First-principles data

(10-10) surface of GaN with one NH2 group bonded to each outermost gallium and one hydrogen atom to each outermost nitrogen, band of the antisymmetric C-H stretch of CH3 bonded to Si (6 modes per cell) at the reacting site after the step N-H* + SiMe3(NMe2) → N-SiMe3* + HNMe2, in-plane cell area of 1.0 nm² by GGA-PBEsol (remark: another conformer than in r2SCAN+rVV10; the product may have lower forms) -> mean harmonic wavenumber weighted by IR intensity 3021 cm⁻¹
Zn diffusion along the Σ13 (320)[001] symmetric tilt grain boundary in fcc Cu by r2SCAN meta-GGA (remark: this method missed its lab check) -> energy difference between substitutional Zn and the most stable state of Zn there 0.00 eV, excess energy of the Zn_Cu–V_Cu defect complex over the most favorable Zn state there 0.23 eV, energy of the Zn interstitial/interstitialcy relative to the lowest-energy Zn configuration there 0.28 eV